r2SCAN predicts that the (112) facet of Ag15CuTa15NbO48 in #1 has a γ_surf of 1.2 J/m².
r2SCAN+rVV10 predicts that intermetallic ThScBi in #139 has a total magnetic moment per atom of 0.0 μ_B/atom.
r2SCAN+rVV10 predicts that VGa2Al in I-4m2 has a compression modulus of 136 GPa.
r2SCAN+rVV10 predicts that CuCdSCl in #59 has a ΔE_f of -0.7 eV atom⁻¹.
r2SCAN gives the (102) facet of intermetallic Ni2IrPt in #123 a r²SCAN ΔE_ads(F) of -0.13 eV.
r2SCAN+rVV10 gives KLiSi10O21 in #13 a compression modulus of 44 GPa.
an optimally tuned hybrid with spin-orbit coupling predicts that Ba6Cd2As2S5 in #166 has a computed band gap E_g of 1.6 eV.
r2SCAN predicts that Tl2WO4 in P-1 has a total magnetic moment per atom of 0.0 μ_B/atom.
r2SCAN predicts that the (20-25) facet of Y4AgGe2Si3 in #166 has a γ_surf of 1.0 J/m².
r2SCAN gives ordered Ga0.25Al1.75O3 in #148 a volume per atom of 9 Å³/atom.
r2SCAN gives the (102) facet of ordered RhIn0.5Al0.5 in #123 a WF of 4.8 eV.
r2SCAN gives scandium magnesium nitride (Sc2MgN) in #166 a compression modulus of 82 GPa.